According to DFT-PBEsol, Ni3Sb (P63/mmc) has a resistivity ρ at 300 K of 17 uOhm cm.

At the PBEsol+DMFT level, Hf5Pd (P4/mmm) shows a maximum dynamically screened moment of a d shell in the paramagnetic state of 0.008 μ_B, a largest unscreened (instantaneous) d-shell local moment of 0.788 μ_B and a ratio of the quasiparticle effective mass to the band mass of 1.001.

At the DFT (r2SCAN) level, InAl4P4As (R3m) (remark: without LO-TO splitting) shows a highest-frequency Γ mode without LO–TO splitting of 471 cm-1.

According to DFT (r2SCAN), Ta2W2Ir (I4/mmm) has an average volume per atom of 16 Å3/atom.

At the CAM-B3LYP level, Rb2HfCl6 (P-3m1) shows a calculated minimum vertical band gap of 8.529 eV.

According to DFT-PBEsol, CuCdScS3 (Cm) has a calculated band gap of 1.4 eV.

At the hybrid DFT (HSE06) level, HgZn3Te2S2 (Cm) shows a mean nearest-neighbour (NN) distance of sulfur for a coordination number of 4 of 2.461 Å and a mean nearest-neighbour (NN) distance of tellurium for a coordination number of 4 of 2.674 Å.

According to TPSS, Sr2CdC3N6 (C2/m) has a directionally averaged hole effective mass (harmonic mean) of 1.288 m_0.

At the HSE06+BSE level, B3 BeS (+2% (111) biaxial strain) shows a RI at 589 nm (incl. excitons) of 2.494.

At the DFT (r2SCAN) level, NbVIr2 (P4/mmm) shows an average volume per atom of 15 Å3/atom.

According to hybrid DFT (HSE06), Zr4RuCu (Cmmm) (-0.5% (100) biaxial strain) has a minimum optical phonon frequency ω_min at the Γ point (imaginary modes negative) of 106.4 cm-1.

According to DFT (r2SCAN), Ag5Au (Pmmm) has a density of states within about 0.2 eV of the Fermi energy of 0.244 states/eV per atom.

At the HSE06+D3(BJ) level, TiRe3S5Te3 (P3m1) shows an E_f of -0.4 eV/atom.

At the DFT (LDA) level, TiIn3 (I4/mmm) shows an E_f of -0.2 eV/atom.

According to HISS, LiLaSTe (P3m1) has a minimum optical phonon frequency ω_min at the Γ point (imaginary modes negative) of 87.65 cm-1.

According to DFT (r2SCAN), Zr2Al (I4/mmm) (on the lattice of Ti2Al) has a (ρλ)_ab of 7.808 10⁻¹⁶ Ω m² and a ρλ figure of merit for c-axis transport of 20.24 10⁻¹⁶ Ω m².

At the DFT-PBEsol level, Nb2Ru (P-3m1) (at p = 4 GPa) (remark: without LO-TO splitting) shows a highest-frequency Γ mode without LO–TO splitting of 256 cm-1.

According to DFT-PBEsol, Y3ZnGa3Ge2 (P-62m) has a resistivity ρ at 300 K of 52 uOhm cm.

At the RPA@r2SCAN level, InTaO4 (Cmmm) (remark: doubtful: it includes the strain energy of another functional's geometry) shows an E_f of -2.5 eV/atom.

According to r2SCAN+rVV10, FeGa (Cmcm) (remark: not the ground state) has a density of states within about 0.2 eV of the Fermi energy of 0.424 states/eV per atom, an average Fermi velocity of 4.835 10⁵ m/s, a spin polarization around the Fermi energy of -38.05 % and a maximum local spin moment of 2.520 μ_B.

At the mTASK level, Ca6SnO8 (Fm-3m) shows a calculated band gap of 5.7 eV.

According to WC, Rb2PdCd2Cl8 (C2/m) (remark: doubtful) has a directionally averaged hole effective mass (harmonic mean) of 3.314 m_0.

According to MS-B86bl, ordered Cd0.8Hg0.2Te (R3m) (remark: doubtful: it includes the strain energy of another functional's geometry) has an E_f of -0.4 eV/atom.

According to hybrid DFT (HSE06), MnAu5 (P-62m) (at p = 9 GPa) (remark: without LO-TO splitting) has a highest-frequency Γ mode without LO–TO splitting of 189 cm-1.

According to hybrid DFT (HSE06), NaLiV2S4 (P-3m1) (constrained to the NaLiTa2S4 lattice) has a mean nearest-neighbour distance of 2.495 Å and a V-site bond length averaged over the 6 nearest neighbours of 2.409 Å.

At the PET-OMat-S (machine-learned potential) level, Pd4AuGaP (P4/mmm) shows a minimum optical phonon frequency ω_min at the Γ point (imaginary modes negative) of 68.59 cm-1.

According to DFT (r2SCAN), CsCoS2 (Immm) has an a of 5.367 Å, a b-axis length of 7.217 Å, a cell parameter along the c axis of 12.15 Å, a volumetric mass density of 3.613 g cm⁻³, a mean nearest-neighbour distance of 2.540 Å and a d_min(Cs–first shell) of 3.505 Å.

At the SevenNet-0 (machine-learned potential) level, RhPt5 (C2/m) shows an incompressibility of 248 GPa.

According to Stillinger-Weber (force field), Hg4Se2STe (Amm2) has an isotropic shear modulus μ (Hill approximation) of 18.04 GPa, an isotropic Young's modulus in the Voigt–Reuss–Hill (VRH) scheme of 48.50 GPa, a max. Γ phonon freq. (computed cell) of 323.9 cm-1, an excess enthalpy over a mechanical mixture of Amm2 Hg4S3Te and Amm2 Hg4Se3Te of 4.426 meV atom⁻¹, a Poisson's ratio from the Hill-averaged bulk and shear moduli of 0.344 and a longitudinal wave speed cL in a polycrystal of 3.059 km/s.

At the DFT (r2SCAN) level, TeO3 (R-3c) (-0.8% uniaxial strain along [0001]) shows a mean transverse normal strain of 0.344 %.

According to DFT (r2SCAN), InAl3P2Sb2 (C2) has an effective mass of electrons of 0.36 m_0.

At the DFT-PBEsol level, SnSi5 (Imm2) (remark: doubtful: the gap is so narrow that the bands may be inverted) shows an effective mass of electrons of 0.26 m_0.